| Crystal | System | Method | Remark | Energy of reaction from the separated gas molecule and glass, negative when energetically favored [eV] |
|---|---|---|---|---|
| amorphous-phase LaAlO₃ | reaction La-O + NH3 → La-NH2 + H-O of one molecule with one La-O bond, attack at La in 7-fold O coordination, breaking a typical 2.59 Å bond to O, which has 1 Al and 3 La nearest neighbors and bond angles of 92°, 99° and 102° with that bond | rev-vdW-DF2 on r2SCAN+rVV10 geometries | the same calculation in r2SCAN+rVV10 missed its lab check on reaction energies; a learned potential made the glass; other bonds change too; the search is unsure in glasses with a metal | 1.47 |